## α-quartz SiO2(0001) with 9.7 geminal OH groups per nm², etch step (*O)2SiF2 + HF(g) + HF(g) → (*O)SiF3 + *OH + HF(g) (HF breaking the Si-O back bond, with a second HF as the proton's relay), 1.44 nm² cell
HSE06-D3(BJ)//r2SCAN+rVV10 results
remark: not checked against measurements; a better way to the gas may need less
desorption energy of the gaseous reaction product: 0.32 eV